Calculated properties

PBE+D3(BJ) predicts that Ca₂NF (P3̄m1) has an effective mass of electrons of 0.38 m_e.